At the DFT (LDA) level, a (100)-oriented film of magnesium difluoride (ca. 9 Å thick) shows an electron affinity of 3.70 eV.

According to DFT-PBE, zirconium orthogermanate (P21/c) has an energy of formation of -2.40 eV/atom.

At the PBE0@PBE level, the (110) surface of 3C-SiC (F-43m) (6.2 Å film, hydrogen-capped) shows a calculated smallest direct gap of 4.101 eV. As measured, bulk SiC (3C, F-43m) has a smallest direct gap of 6.0 eV (298 K).

At the DFT-PBEsol level, β-lithium metagallate(010) surface (film thickness 9.6 Å) shows a surface energy of 1.35 J/m2.

At the EAM (force field) level, the (001) surface of Fe4Co (I4/mmm) (7.0 Å film) shows a surface energy of 1.66 J/m2.

According to DFT (LDA), a phosphorus dopant on an arsenic site in AsGa2InSb2 (P3m1) (on 1 of 4 sublattice sites) has a density of states within about 0.4 eV of the Fermi level of 0.095 states/eV per atom.

According to r²SCAN+D3(BJ), a freestanding sheet of PS3Zn (C2/m) (layer number N = 1) has a hole mass (harmonic mean over directions) of 0.495 m_e.

At the rev-vdW-DF2 level, a freestanding sheet of delta-gallium monoselenide (P63mc) (layer number N = 1) shows a mean electron mass of 0.15 m_e.

According to DFT-PBE, a neutral vacancy on the oxygen sublattice (site 5 of 6) in CdMgO6Sn2 (Cm) (30-atom host supercell) has a mean outward shift of the defect site's first shell of neighbours of 0.010 Å and a largest shift of a host atom of 0.171 Å.

According to DFT-PBE, a freestanding sheet of Hf3S3Se5Ta (remark: doubtful) has a density of states within about 0.4 eV of the Fermi level of 0.251 states/eV per atom.

At the DFT-r2SCAN level, Si4TaW (Cmmm) shows a density of states within about 0.2 eV of the Fermi level of 0.221 states/eV per atom.

According to DFT-PBEsol, a zinc dopant on an indium site in a sheet of GaInSSe (on 1 of 9 sublattice sites) has a substitution energy of 0.82 eV.